Task: estimate the DFT-HSE06 result for CrAu₂O₂ [No. 164].
Answer: net magnetic moment μ 0.59 Bohr magnetons per atom

Q: What does DFT-PBEsol give for anti-ThCr2Si2-type BiGd₂O₂ ((001) in-plane biaxial strain of +2%)?
A: The net magnetic moment μ is 2.79 Bohr magnetons per atom.

Task: estimate the r2SCAN+rVV10 result for eta-Mn3N2 [I4/mmm] (+3% biaxial strain in the (001) plane).
Answer: net magnetic moment μ 0.00 Bohr magnetons per atom

Q: What does v2-sregTM give for barium hexafluoroiridate(IV) [No. 166] ((112̄0) in-plane biaxial strain of +1.5%)?
A: The net magnetic moment μ is 0.12 Bohr magnetons per atom.